{"compound": "Cr23C6-type Fe23B6", "method": "DFT-r2SCAN", "theoretical density [g/cm^3]": 7.39, "decomposition energy ΔEd (compound minus competing phases) [meV atom⁻¹]": 33, "crystal binding energy relative to isolated atoms [eV/atom]": 5.10, "DOS at the Fermi level [per eV per atom]": 0.51, "observed": "density = 7.38 g/cm³ (cubic)"}
{"compound": "LuWO4", "space_group": "P-1", "method": "r2SCAN+U", "theoretical density [g/cm^3]": 9.46, "decomposition energy ΔEd (compound minus competing phases) [meV atom⁻¹]": 103}
{"compound": "NaSr4B3N6", "space_group": "Im-3m", "method": "DFT-r2SCAN", "theoretical density [g/cm^3]": 3.80, "decomposition energy ΔEd (compound minus competing phases) [meV atom⁻¹]": -60, "crystal binding energy relative to isolated atoms [eV/atom]": 5.22, "observed": "density = 3.754 g/cm³ (cubic, calculated from X-ray cell)"}
{"compound": "Ni4Ta2O9", "space_group": "P-3c1", "method": "DFT-r2SCAN", "theoretical density [g/cm^3]": 7.83, "decomposition energy ΔEd (compound minus competing phases) [meV atom⁻¹]": 19, "crystal binding energy relative to isolated atoms [eV/atom]": 6.07}
{"compound": "Ti3CO2", "space_group": "Fddd, No. 70", "method": "DFT-r2SCAN", "theoretical density [g/cm^3]": 5.23, "decomposition energy ΔEd (compound minus competing phases) [meV atom⁻¹]": 51, "crystal binding energy relative to isolated atoms [eV/atom]": 6.75, "DOS at the Fermi level [per eV per atom]": 0.40}
{"compound": "Mn3VP4", "space_group": "Pm, No. 6", "method": "DFT-r2SCAN", "theoretical density [g/cm^3]": 5.29, "decomposition energy ΔEd (compound minus competing phases) [meV atom⁻¹]": 10, "crystal binding energy relative to isolated atoms [eV/atom]": 4.13, "DOS at the Fermi level [per eV per atom]": 0.42}
{"compound": "CaRbPS4", "space_group": "P21/m, No. 11", "method": "DFT-r2SCAN", "theoretical density [g/cm^3]": 2.57, "decomposition energy ΔEd (compound minus competing phases) [meV atom⁻¹]": -48, "crystal binding energy relative to isolated atoms [eV/atom]": 3.91}
{"compound": "Y4CeS7", "space_group": "Cm, No. 8", "method": "DFT-r2SCAN", "theoretical density [g/cm^3]": 4.22, "decomposition energy ΔEd (compound minus competing phases) [meV atom⁻¹]": 36, "crystal binding energy relative to isolated atoms [eV/atom]": 5.80, "DOS at the Fermi level [per eV per atom]": 0.14}
{"compound": "SrLaCoO4", "space_group": "I4mm", "method": "r2SCAN+U", "theoretical density [g/cm^3]": 6.53}
{"compound": "YFe", "space_group": "R-3m", "method": "DFT-r2SCAN", "theoretical density [g/cm^3]": 5.09, "decomposition energy ΔEd (compound minus competing phases) [meV atom⁻¹]": 153, "crystal binding energy relative to isolated atoms [eV/atom]": 4.25, "DOS at the Fermi level [per eV per atom]": 0.96}
{"compound": "VReOF5·4H2O", "space_group": "P21, No. 4", "method": "r2SCAN+U+rVV10", "theoretical density [g/cm^3]": 3.90, "decomposition energy ΔEd (compound minus competing phases) [meV atom⁻¹]": 55}
{"compound": "CeLaN2", "space_group": "R-3m, No. 166", "method": "DFT-r2SCAN", "theoretical density [g/cm^3]": 7.35, "decomposition energy ΔEd (compound minus competing phases) [meV atom⁻¹]": -4, "crystal binding energy relative to isolated atoms [eV/atom]": 5.99, "DOS at the Fermi level [per eV per atom]": 0.57}
{"compound": "Cu9(PO4)8", "space_group": "P-1", "method": "r2SCAN+U", "theoretical density [g/cm^3]": 3.79, "decomposition energy ΔEd (compound minus competing phases) [meV atom⁻¹]": 130}
{"compound": "ZnCN2", "space_group": "I-42d", "method": "DFT-r2SCAN", "theoretical density [g/cm^3]": 3.35, "decomposition energy ΔEd (compound minus competing phases) [meV atom⁻¹]": -131, "crystal binding energy relative to isolated atoms [eV/atom]": 4.81}
{"compound": "barite-type KClO4", "method": "DFT-r2SCAN", "theoretical density [g/cm^3]": 2.57, "decomposition energy ΔEd (compound minus competing phases) [meV atom⁻¹]": 28, "crystal binding energy relative to isolated atoms [eV/atom]": 2.99, "observed": "density = 2.52 g/cm³ (rhombic, 283 K)"}
{"compound": "Ru6NiTa5", "space_group": "Immm, No. 71", "method": "DFT-r2SCAN", "theoretical density [g/cm^3]": 14.28, "decomposition energy ΔEd (compound minus competing phases) [meV atom⁻¹]": 45, "crystal binding energy relative to isolated atoms [eV/atom]": 7.21, "DOS at the Fermi level [per eV per atom]": 0.52}
{"compound": "CaIr3Ge2", "space_group": "P6/mmm", "method": "DFT-r2SCAN", "theoretical density [g/cm^3]": 12.25, "crystal binding energy relative to isolated atoms [eV/atom]": 5.76, "DOS at the Fermi level [per eV per atom]": 0.404}
{"compound": "ZrS", "space_group": "P4/nmm, No. 129", "method": "DFT-r2SCAN", "theoretical density [g/cm^3]": 5.68, "crystal binding energy relative to isolated atoms [eV/atom]": 5.99, "DOS at the Fermi level [per eV per atom]": 0.667}
{"compound": "AlV2C MAX phase", "method": "DFT-r2SCAN", "theoretical density [g/cm^3]": 4.95, "decomposition energy ΔEd (compound minus competing phases) [meV atom⁻¹]": -36, "crystal binding energy relative to isolated atoms [eV/atom]": 5.73, "DOS at the Fermi level [per eV per atom]": 0.59, "observed": "density = 4.81 g/cm³ (polycrystal)"}
{"compound": "BiMoO4", "space_group": "P-1", "method": "DFT-r2SCAN", "theoretical density [g/cm^3]": 7.21, "decomposition energy ΔEd (compound minus competing phases) [meV atom⁻¹]": 88, "crystal binding energy relative to isolated atoms [eV/atom]": 4.96}
{"compound": "CuSbSe", "space_group": "Pmn21, No. 31", "method": "vdW-DF-cx", "theoretical density [g/cm^3]": 6.98, "decomposition energy ΔEd (compound minus competing phases) [meV atom⁻¹]": 46, "DOS at the Fermi level [per eV per atom]": 0.35}
{"compound": "K2SbF5", "space_group": "Cmcm, No. 63", "method": "DFT-r2SCAN", "theoretical density [g/cm^3]": 3.62, "decomposition energy ΔEd (compound minus competing phases) [meV atom⁻¹]": -40, "crystal binding energy relative to isolated atoms [eV/atom]": 3.91}
{"compound": "Ba2Au17", "space_group": "R-3m", "system": "no spin", "method": "DFT-r2SCAN", "theoretical density [g/cm^3]": 15.52, "crystal binding energy relative to isolated atoms [eV/atom]": 3.59, "DOS at the Fermi level [per eV per atom]": 0.184}
{"compound": "KLiBeH4", "space_group": "Pnma", "method": "DFT-r2SCAN", "theoretical density [g/cm^3]": 1.07, "decomposition energy ΔEd (compound minus competing phases) [meV atom⁻¹]": 19, "crystal binding energy relative to isolated atoms [eV/atom]": 2.57}